First-principles data

Within transition-state theory on rev-vdW-DF2//r2SCAN+rVV10, the reaction O-H* + WCl5 → O-WCl4* + HCl at a full inhibitor layer of bis(dimethylamino)dimethylsilane (bound by SiMe2(NMe2)2 + H* → SiC4H12N* + C2H7N; 2.1 per nm²), less one molecule per cell, on amorphous SiO2 with 4.1 OH/nm² (1.45 nm² periodic slab, gas held at 10 Pa) (remark: not checked against measurements; one patch of a glass that a learned potential made; the reference layer relaxed to a lower form; the slab has a lower form; with estimated vibrations) is found to have an Arrhenius activation energy E_a with the adsorbed state as initial state, T = 400 °C of 1.04 eV, a log10 of the first-order rate constant for reaction of the adsorbed species, in s⁻¹, at 400 °C of 5.4, a log10 k_r (reverse reaction, k_r in s⁻¹) at 400 °C of 9.3 and a log10 of the reaction probability per surface collision at 400 °C of -6.5.